Computed values

## N at the coincidence interface of Cu(111) with Al-terminated wurtzite AlN(0001), one solute atom per 0.72 nm², matched at 13:9 surface cells, rotated by 13.9°, AlN strained by -2.2% and -2.2%
DFT (PBEsol) results
remark: the same calculation in r2SCAN missed its lab check; an idealized interface, with no sites tried inside the AlN; the conductor would break within itself first
ΔW_sep per solute atom (Rice-Wang), solute on the Cu fracture surface, negative for embrittlement: 1.00 eV

## Mg substituting for Al at the coincidence interface of Al-terminated θ-CuAl2(001) with TiN(001), 1 solute per 0.72 nm², 1:4 surface unit cell match, twist angle 0°, TiN strain 0.3% and 0.3%
DFT (r2SCAN) results
remark: this method missed its lab check; an idealized interface, with no sites tried inside the TiN
change in Griffith work of interfacial separation per solute atom (Rice-Wang, negative if embrittling), solute on the CuAl2 fracture surface: -0.32 eV
change in work of separation per unit area, solute on the CuAl2 fracture surface: -0.07 J m-2

## interstitial F at the coincidence interface of tetragonal MoSi2(110) with N-terminated wurtzite AlN(000-1), 1 solute per 0.71 nm², 4:9 surface unit cell match, twist angle 0.1°, AlN strain -2.8% and -3.1%
DFT (r2SCAN) results
remark: this method missed its lab check; an idealized interface, with no sites tried inside the AlN; a lower, rearranged form isn't counted; a lower, rearranged form on a fracture surface isn't counted; the conductor would break within itself first; the fracture surfaces are metastable
change in Griffith work of interfacial separation per solute atom (Rice-Wang, negative if embrittling), solute on the MoSi2 fracture surface: -0.99 eV
change in work of separation per unit area, solute on the MoSi2 fracture surface: -0.22 J m-2

## Mo at the coincidence interface of Ir(111) with Ti-terminated TiN(111), one solute atom per 1.02 nm², matched at 16:13 surface cells, rotated by 13.9°, TiN strained by 0.8% and 0.8%
DFT (PBEsol) results
remark: the same calculation in r2SCAN missed its lab check; an idealized interface, with no sites tried inside the TiN; the conductor would break within itself first
ΔW_sep per solute atom (Rice-Wang), solute on the Ir fracture surface, negative for embrittlement: -0.40 eV

## N at the Σ17 (410)[001] symmetric tilt grain boundary in fcc Cu, one solute atom per 0.79 nm²
DFT (PBEsol) results
remark: only its sign in r2SCAN was checked against measurements
Rice-Wang embrittlement energy per solute atom, signed negative for embrittlers and positive for cohesion enhancers, solute at its lowest-energy site on either fracture surface: -0.51 eV

## Ru solute at the Σ7(321)[-111] STGB of fcc Ir, areal solute density 1/0.83 nm⁻²
RPBE results
remark: only its sign in r2SCAN was checked against measurements
Rice-Wang embrittlement energy per solute atom, signed negative for embrittlers and positive for cohesion enhancers, solute at its lowest-energy site on either fracture surface: -0.04 eV

## substitutional W on the Ni site at the NiAl(110)/Ru(0001) coincidence interface, areal solute density 1/0.93 nm⁻², commensurate 8:15 surface cells, θ = 30°, ε(Ru) = -0.2%, -2.2%
DFT (r2SCAN) results
remark: this method missed its lab check; an idealized interface, with no sites tried inside the Ru; the conductor would break within itself first
ΔW_sep per solute atom (Rice-Wang), solute on the Ru fracture surface, negative for embrittlement: 1.16 eV
work of separation with solute minus that without, per area (solute on the Ru side of the fracture): 0.20 J m-2

## (11-21) twin boundary of WC-structure TaN doped with H on an interstitial site, areal solute density 1/0.66 nm⁻²
DFT (r2SCAN) results
remark: not checked against measurements; the host has moments that may be an artifact
Rice-Wang embrittlement energy per solute atom, signed negative for embrittlers and positive for cohesion enhancers, solute at its lowest-energy site on either fracture surface: -1.74 eV
change in work of separation per unit area (solute at its most stable site on either fracture surface): -0.42 J m-2
solute segregation energy to the free surface of TaN, interstitial bulk reference, most favourable site on either fracture surface (negative favours segregation): -1.90 eV

## boron at the coincidence-lattice interface between the (0001) face of Ru and the (001) face of TiN, 1 solute per 1.01 nm², 16:11 surface unit cell match, twist angle 4.3°, TiN strain 3.1% and -0.2%
DFT (r2SCAN) results
remark: this method missed its lab check; an idealized interface, with no sites tried inside the TiN
change in Griffith work of interfacial separation per solute atom (Rice-Wang, negative if embrittling), solute on the TiN fracture surface: 2.11 eV
change in work of separation per unit area, solute on the TiN fracture surface: 0.33 J m-2

## titanium substituted on an Si site at the coincidence interface of tetragonal MoSi2(110) with Si-terminated 3C-polytype SiC(111), 1 solute per 0.71 nm², 4:9 surface unit cell match, twist angle 0.1°, SiC strain -2% and -2.3%
DFT (r2SCAN) results
remark: this method missed its lab check; an idealized interface, with no sites tried inside the SiC; includes a transfer of charge that parted faces wouldn't have
change in Griffith work of interfacial separation per solute atom (Rice-Wang, negative if embrittling), solute on the SiC fracture surface: 2.15 eV
change in work of separation per unit area, solute on the SiC fracture surface: 0.49 J m-2

## Ni at the Σ13 (31-40)[0001] symmetric tilt grain boundary in hcp Ru, one solute atom per 0.83 nm²
DFT (PBEsol) results
remark: only its sign in r2SCAN was checked against measurements
Rice-Wang embrittlement energy per solute atom, signed negative for embrittlers and positive for cohesion enhancers, solute at its lowest-energy site on either fracture surface: -0.36 eV

## Ru substituting for Si at the tetragonal MoSi2(110)/Ta-terminated WC-type TaN(0001) coincidence interface, 1 solute per 0.71 nm², 4:9 surface unit cell match, twist angle 0.1°, TaN strain 2.8% and 2.5%
RPBE results
remark: the same calculation in r2SCAN missed its lab check; an idealized interface, with no sites tried inside the TaN; the conductor would break within itself first
change in Griffith work of interfacial separation per solute atom (Rice-Wang, negative if embrittling), solute on the TaN fracture surface: 0.12 eV